Computed values

crystal & symmetry & system & method & result \\
\hline
CaZn(NH$_{2}$)$_{2}$F$_{2}$ & Cmcm & - & HSE06 hybrid DFT & average volume per atom 10.5 Å3/atom \\
tungsten dinitride (WN$_{2}$) & P6$_{3}$/mmc & (0001) face & r2SCAN meta-GGA & workfunction 6.74 eV \\
Zn20Al19As18P3S20 & Cm & - & r2SCANh & average volume per atom 21.1 Å3/atom \\
ScW$_{2}$B$_{3}$ & Cmcm & - & r2SCAN meta-GGA & crystal density 11.40 g/cm³; E$_{coh}$ per atom 6.95 eV atom⁻¹; Fermi-level density of states 0.188 per eV per atom \\